Simulation summary

the reaction SiCl4* → SiCl3* + Cl* on Si-terminated tetragonal WSi2(112) precovered with 7.2 N per nm² (1.24 nm² cell) was studied in harmonic transition-state theory on rev-vdW-DF2 (remark: this method missed its lab check on clean surfaces' barriers; the surface itself rearranges; the barrier may be too high, as the path starts above the reactants' lowest state; the saddle has no imaginary mode on a rigid slab; the layer rearranges into a higher form than its reference, and a lower one may exist), where its log10 of the forward rate constant in s⁻¹ (200 °C) equals -1.8, its log10 of the forward rate constant in s⁻¹ (300 °C) equals 0.7, its log10 of the forward rate constant in s⁻¹ (400 °C) equals 2.4 and its log10 of the backward rate constant in s⁻¹ (300 °C, per site at unit coverages) equals -10.0.
An O atom (bonded to 3 In at 2.04 to 2.16 Å) in amorphous In-Ga oxide (In:Ga = 1:1) (defect-free, quenched sample 6) was studied in r2SCAN with semicore states (remark: such values missed their lab check; a learned potential made the glass), where its quadrupole coupling C_Q of ¹⁷O equals 5.18 MHz.
Within transition-state theory on PBEsol, an isolated W adatom on Cu(111) with 25% Mn in the top layer (remark: not checked against measurements; functionals disagree on its spin; the added element's arrangement is assumed; the prefactor is assumed, and may be tenfold off) is found to have a rate per path of exchange with a surface atom (25 °C) of 4.9e-13 s⁻¹, a rate per path of exchange with a surface atom (100 °C) of 4.3e-08 s⁻¹, a rate per path of exchange with a surface atom (250 °C) of 0.018 s⁻¹ and a rate per path of exchange with a surface atom (400 °C) of 25 s⁻¹.
Within r2SCAN + transition-state theory, an O vacancy in amorphous Ga-Zn oxide (Ga:Zn = 5:1) (174-atom sample no. 5) (remark: a learned potential made the glass; not checked against measurements; corrected for the glass's own relaxation) is found to have an activation energy of the defect's diffusivity (charge +2, 100 to 400 °C) of 1.34 eV and a log10 of the diffusivity's Arrhenius prefactor in cm²/s (charge +2, 100 to 400 °C) of -2.0.
Within HSE06-D3(BJ) on r2SCAN+rVV10 geometries, a parallel bilayer of Bi2Se3 in AbCaB AbCaB stacking (site letters run upward through the stack, cations lowercase and anions uppercase) (remark: not checked against measurements; sensitive to the layer spacing, which this method didn't relax) is found to have an energy relative to AbCaB CaBcA stacking of 50.22 meV per unit cell.
the vapor-phase ligand metathesis of SiF3CH2CH3 with Zn(C2H5)2 giving SiF2(CH2CH3)2 and Zn(C2H5)F was studied in transition-state theory with Eckart tunneling on ωB97M-V//ωB97X-D3(BJ) (remark: not checked against measurements), where its log10 of the rate constant in cm³ molecule⁻¹ s⁻¹ (100 °C, high-pressure limit) equals -30.1, its log10 of the rate constant in cm³ molecule⁻¹ s⁻¹ (200 °C, high-pressure limit) equals -27.1, its log10 of the rate constant in cm³ molecule⁻¹ s⁻¹ (300 °C, high-pressure limit) equals -25.2 and its log10 of the rate constant in cm³ molecule⁻¹ s⁻¹ (400 °C, high-pressure limit) equals -23.7.
An H that isn't a hydroxyl's at an O vacancy holding one H (charge 0; with one electron trapped on metals) in a-InGaZnO (In:Ga:Zn = 3:2:1) was studied in r2SCAN meta-GGA (remark: not checked against measurements; a learned potential made the glass; such forms are almost never the stable ones; most sites may ionize in a larger cell; some sites have a separate and much higher structure than the next lower charge's), where its isotropic ¹H hyperfine coupling (mean over 14 sites) equals 73 MHz, its isotropic ¹H hyperfine coupling (lowest of 14 sites) equals 5.0 MHz, its isotropic ¹H hyperfine coupling (highest of 14 sites) equals 302 MHz, its scatter (1σ) of the isotropic ¹H hyperfine coupling (over 14 sites) equals 78 MHz, its isotropic ¹H hyperfine coupling (mean over the 5 sites where it's bonded to 1 Ga and 1 Zn) equals 23 MHz and its isotropic ¹H hyperfine coupling (mean over the 3 sites where it's bonded to 1 In and 1 Ga) equals 63 MHz.
A C atom (in C7H19N2Sn; bonded to 3 H and N; one of 4 alike) of the adsorbed product of the step O-H* + Sn(iPr)(NMe2)3 → O-Sn(iPr)(NMe2)2* + HNMe2 on hydroxylated w-ZnO(0001) with a bridging OH coverage of 5.6 nm⁻² (surface coverage 0.92 nm⁻²) was studied in PBEsol ΔSCF on r2SCAN+rVV10 geometries (remark: not checked against measurements; the slab has an unscreened polarization field; the product may have lower forms), where its core-level C 1s binding-energy shift (relative to C bonded to 3 H and N in gaseous Sn(iPr)(NMe2)3) equals -1.97 eV.
the aqueous cleavage of the Si-Si bond of SiF-Si at a corner of a ten-atom cage cut from silicon and capped with H, as on a (111) face (a cluster model of silicon) by HF with H3O⁺ (3 further explicit waters, etchant at 1 mol/L, its parts already together, an alternative to the lowest path found, associative path) was studied in r2SCAN-D4/SMD//B3LYP-D4 (remark: this method missed its lab check; rough, as a constrained structure stands in for a saddle), where its Gibbs energy barrier at 25 °C (largest rise from the reactants or any minimum reached first) equals 131.9 kJ/mol.
Within optB86b-vdW on r2SCAN geometries, Bi migration by the vacancy mechanism in Nb [Im-3m] (on Nb's site, paired with a vacancy of Nb) (remark: the same calculation in r2SCAN missed its lab check on differences between solutes) is found to have an activation energy of diffusion with equilibrium vacancies of 3.16 eV and an activation energy of diffusion at a fixed vacancy concentration of 0.36 eV.
Within r2SCAN+rVV10, the etch step (*Ge)SiCl3 + H2O(g) → *GeH + SiCl3(OH)(g) (H2O breaking the last Si-Ge back bond) on H/Ge(111) at a coverage of one H on every top-layer Ge atom (1.25 nm² slab model) is found to have a length of the new Ge-H bond in the product of 1.54 Å.
An O atom (neighbours Ga at 1.83 Å (which has 4 O), Ga at 1.84 Å (4 O), In at 2.33 Å (4 O); 3.62 Å from the defect) at an O vacancy (charge 0; the missing O was bonded to 1 In, 1 Ga and 1 Zn; nearest metals Zn at 1.5 Å, In at 1.6 Å, Ga at 2.6 Å, Ga at 3.3 Å and In at 3.7 Å) in amorphous InGaZnO4 (cooled at 3 K/ps) (1 eV broadening, energy scale calibrated to ZnO's measured peak) was studied in LAK with a full core hole on r2SCAN geometries (remark: not checked against measurements; a learned potential made the glass), where its peak cross-section of the O K-edge absorption (1st of 3 peaks) equals 1.07 Mb, its peak cross-section of the O K-edge absorption (2nd of 3 peaks) equals 0.69 Mb and its peak cross-section of the O K-edge absorption (3rd of 3 peaks) equals 0.52 Mb.
EtSH adsorbed on bare tetragonal SrTiO3(001), TiO2-ended (undissociated, 0.83 molecules/nm²) was studied in r2SCAN+rVV10 (remark: not checked against measurements; the real surface's reconstruction is left out), where its adsorption energy (negative if bound) equals -1.05 eV.
inward diffusion of C at the Al-terminated gamma-TiAl(110) surface (indices of the four-atom cell, 1.5 C atoms/nm², from its most stable site on the surface to that up to 2.15 Å deep) was studied in rev-vdW-DF2 + harmonic transition-state theory (remark: not checked against measurements), where its log10 of the rate constant in s⁻¹ (200 °C) equals -0.2, its log10 of the rate constant in s⁻¹ (300 °C) equals 2.1 and its log10 of the rate constant in s⁻¹ (400 °C) equals 3.8.
the reaction (Cp)* → cyclo[CCHCHCHCH]* + H* on Ir(100) was studied in rev-vdW-DF2, where its C-H distance in the transition state (breaking bond) equals 1.62 Å, its magnitude of the transition state's imaginary frequency (rigid slab) equals 920 cm-1, its net Bader charge on the adsorbate in the transition state equals -0.14 e and its zero-point correction to the forward barrier equals -0.17 eV.
Within PBEsol on r2SCAN geometries, iridium-site zinc (ZnIr) in IrSi [Pnma] (Δμ_i ≤ 0 and vacancy E_f ≥ 0 as the only bounds on the rich limits, no limits from other compounds) (remark: not checked against measurements) is found to have a solution energy (Ir-rich, Zn from bulk Zn) of 1.02 eV and a solution energy (Si-rich, Zn from bulk Zn) of -0.43 eV.